Hf2Te3 (space group R-3), Se substituting for Te, 1 in 18 by r2SCAN -> D(E) averaged from about 0.4 eV below to about 0.4 eV above EF 0.447 states/eV per atom
CoB (space group Pnma) by PBEsol -> D(E) averaged from about 0.4 eV below to about 0.4 eV above EF 0.387 states/eV per atom
monoclinic BiBaO3 (space group C2/m) by WC -> D(E) averaged from about 0.4 eV below to about 0.4 eV above EF 0.079 states/eV per atom
HfTe3 (space group P21/m), Sn substituting for Hf, 25% Sn by r²SCAN+rVV10 -> D(E) averaged from about 0.4 eV below to about 0.4 eV above EF 0.440 states/eV per atom
GaCu4P10 (space group R3m) by r²SCAN+rVV10 -> D(E) averaged from about 0.4 eV below to about 0.4 eV above EF 0.328 states/eV per atom
AlNi3YB (space group P6/mmm), neutral Ni-on-B antisite defect, 36-atom cell by PBEsol -> D(E) averaged from about 0.4 eV below to about 0.4 eV above EF 0.577 states/eV per atom
RhNb (space group P2/m), Co substituting for Rh (site 2 of 2), 1 in 12 by rev-vdW-DF2 -> D(E) averaged from about 0.4 eV below to about 0.4 eV above EF 0.957 states/eV per atom
Pt2SnHfSe8 (space group C2/m), neutral Se vacancy (site 1 of 4), 24-atom cell by r²SCAN+rVV10 -> D(E) averaged from about 0.4 eV below to about 0.4 eV above EF 0.231 states/eV per atom
LaCo (space group R-3m), Ni substituting for Co, 1 in 14 by WC -> D(E) averaged from about 0.4 eV below to about 0.4 eV above EF 1.500 states/eV per atom
D03 AlFe3, Ga substituting for Al, 1 in 8 by r2SCAN -> D(E) averaged from about 0.4 eV below to about 0.4 eV above EF 0.757 states/eV per atom, degree of spin polarisation around EF -54.30 %, net spin magnetisation per cell 59.22 Bohr magnetons, largest on-site spin moment 2.645 Bohr magnetons
IrAu8 (space group I4/mmm), Cu substituting for Au (next to 11 Au and 1 Ir), 4.17% Cu by r2SCAN -> D(E) averaged from about 0.4 eV below to about 0.4 eV above EF 0.522 states/eV per atom
WV3Zr2 (space group R-3m), neutral vanadium vacancy, 24-atom cell by PBEsol -> D(E) averaged from about 0.4 eV below to about 0.4 eV above EF 1.341 states/eV per atom
Nb7BaO9 (space group P4/mmm), Zn substituting for Nb (site 3 of 3), 1 in 14 by PBEsol -> D(E) averaged from about 0.4 eV below to about 0.4 eV above EF 0.315 states/eV per atom
SnYMg14 (space group P-6m2), neutral H interstitial defect, 32-atom cell by rMS-RPBEl -> D(E) averaged from about 0.4 eV below to about 0.4 eV above EF 0.471 states/eV per atom
Al2MnTi (space group P4/mmm), neutral Ti vacancy, 32-atom cell by HSE06 -> D(E) averaged from about 0.4 eV below to about 0.4 eV above EF 0.378 states/eV per atom, degree of spin polarisation around EF -24.33 %, largest on-site spin moment 3.725 Bohr magnetons
Cr3C2 (space group R-3c) by PBEsol -> D(E) averaged from about 0.4 eV below to about 0.4 eV above EF 1.043 states/eV per atom
Al4CoRh2 (space group P4/mmm), Ag substituting for Rh (site 1 of 2), 1 in 8 by HSE06 -> D(E) averaged from about 0.4 eV below to about 0.4 eV above EF 0.321 states/eV per atom
VPd2Ag (space group P4/mmm), Cu substituting for Pd, 1 in 16 by r2SCAN -> D(E) averaged from about 0.4 eV below to about 0.4 eV above EF 0.806 states/eV per atom
Y4ZnN3 (space group P63/mmc), neutral H interstitial, 48-atom cell by PBEsol -> D(E) averaged from about 0.4 eV below to about 0.4 eV above EF 0.419 states/eV per atom
AgPdSc2 (space group Fm-3m), neutral Sc-on-Pd antisite defect, 32-atom cell by HISS -> D(E) averaged from about 0.4 eV below to about 0.4 eV above EF 0.547 states/eV per atom
IrCa4 (space group Pm-3m), Au substituting for Ir, 1 in 8 by HISS -> D(E) averaged from about 0.4 eV below to about 0.4 eV above EF 0.497 states/eV per atom
Ni5Fe3Mn4 (space group Cm), Pd substituting for Ni (site 5 of 5), 1 in 15 by r²SCAN+rVV10 (remark: not the ground state) -> D(E) averaged from about 0.4 eV below to about 0.4 eV above EF 0.634 states/eV per atom, degree of spin polarisation around EF -53.09 %, net spin magnetisation per cell 81.4 Bohr magnetons, largest on-site spin moment 3.721 Bohr magnetons
Ta5B2Ge (space group Fmmm), Nb substituting for Ta (4-fold site), 1 in 20 by r2SCAN -> D(E) averaged from about 0.4 eV below to about 0.4 eV above EF 0.306 states/eV per atom
Al8NbHf3 (space group Cm), Ga substituting for Al (site 2 of 4), 1 in 24 by OFR2 -> D(E) averaged from about 0.4 eV below to about 0.4 eV above EF 0.410 states/eV per atom
YMg2Sr (space group P4/mmm), neutral Y-on-Sr antisite defect, 32-atom cell by HSE06 -> D(E) averaged from about 0.4 eV below to about 0.4 eV above EF 0.768 states/eV per atom
Pd8YSr3 (space group Cm), neutral Pd vacancy (site 3 of 4), 36-atom cell by rev-vdW-DF2 -> D(E) averaged from about 0.4 eV below to about 0.4 eV above EF 0.524 states/eV per atom
Y6P3TeSe2 (space group P-1) by r2SCAN -> D(E) averaged from about 0.4 eV below to about 0.4 eV above EF 0.321 states/eV per atom
Pt5AgSi (space group P4/mmm), As substituting for Si, 1 in 4 by HSE06 -> D(E) averaged from about 0.4 eV below to about 0.4 eV above EF 0.527 states/eV per atom
W3TaS3Se5 (space group P1), Bi substituting for W (next to 1 S and 5 Se), 1 in 6 by optB86b-vdW -> D(E) averaged from about 0.4 eV below to about 0.4 eV above EF 0.457 states/eV per atom
AuAl (space group Cmcm), Ga substituting for Al, 1 in 12 by HSE06 -> D(E) averaged from about 0.4 eV below to about 0.4 eV above EF 0.216 states/eV per atom
ZnNiPtTi (space group I-4m2) by HSEsol (remark: doubtful: the average over energy may be far from the value at the Fermi level itself, and can even change the other way) -> D(E) averaged from about 0.4 eV below to about 0.4 eV above EF 0.240 states/eV per atom
In2ZnSr2 (space group C2/m), neutral Sr vacancy (8-fold site), 30-atom cell by PBEsol -> D(E) averaged from about 0.4 eV below to about 0.4 eV above EF 0.661 states/eV per atom